Formula  Symmetry  Functional  Formation energy [eV per atom]
TaNbCo₃Ni  R3m, rhombohedral  DFT-LDA  -0.27
Cs₂RbBr₃  P3̄m1, trigonal  DFT (PBEsol)  -1.89
Cs₂AgCl  R3m, rhombohedral  DFT (PBEsol)  -0.85
ZrHf₂CuN  P4/mmm, tetragonal  PET-OMAD-S (machine-learned potential)  -0.74